Computed values

[r2SCAN+D3(BJ)] Ti2Pt3S3Se7 in P3m1, in the unit cell of Zr2Pt3S3Se7: mean distance to the nearest neighbour = 2.505 Å, mean distance from the Ti site to its 6 nearest neighbours = 2.563 Å
[r²SCAN] CsCuSe in P6_3/mmc: energy of formation = -0.78 eV/atom